DFT results

[HISS] LiTiAlGa (Pmm2, #25): V/N = 14.9 Å^3/atom
[GGA-PBEsol] InAuAs2 (C2/m, #12): V/N = 21.6 Å^3/atom
[HSE] Rb2PdI2Br4 (I4/mmm, #139), substitutional tellurium on the bromine site (TeBr), 1 of 16 replaced: calculated max. energy gap near EF = 0.777 eV, calculated occupied-unoccupied gap = 0.000 eV
[rev-vdW-DF2] Y4CuIn (P2_1/m, #11): electronic DOS in a window of about ±0.4 eV centered on the Fermi energy = 1.063 states/eV per atom
[PET-MAD-S 1.6 (machine-learned potential)] Mg2Ga (P6_3/mmc, #194), (10-11) face, 10.6 Å thick layer: surface energy γ = 0.63 J/m²
[GGA-PBEsol] Zn2WMoN4 (P-6m2), (11-20) surface, 5.8 Å film: surface energy γ = 2.64 J/m²
[r²SCAN] HfTiMoNi (P4mm, #99): unit-cell edge length a = 3.197 angstrom, length of lattice vector c = 6.188 angstrom, ρ = 10.01 g/cm³, nearest-neighbor distance averaged over all atoms = 2.704 angstrom, shortest interatomic distance d_min = 2.677 angstrom
[optPBE-vdW] ordered NaBr0.2I0.8 (I4/mmm, #139): electron band mass = 0.29 m_e
[r2SCAN+SOC] Ag5CuAl4 (Pm, #6), substitutional gold on the silver site (AuAg) (site 4 of 5), 1 of 20 replaced: electronic DOS in a window of about ±0.4 eV centered on the Fermi energy = 0.251 states/eV per atom
[r2SCAN+rVV10] WAl5 (P6_322, #182), substitutional cobalt on the tungsten site (CoW), doped with 25% cobalt: electronic DOS in a window of about ±0.4 eV centered on the Fermi energy = 0.309 states/eV per atom
[r²SCAN] V2IrC (P6_3/mmc, #194), neutral vacancy on the iridium sublattice (v_Ir), 32-atom supercell: mean radial displacement of the defect's first coordination shell (positive outward) = -0.023 angstrom, greatest distance moved by any host atom = 0.061 angstrom
[MACE-MPA-0 (machine-learned potential)] 1T''-VTe2 (C2/m, #12) (remark: doubtful: it includes the strain energy of another functional's geometry): E_form = -0.34 eV/atom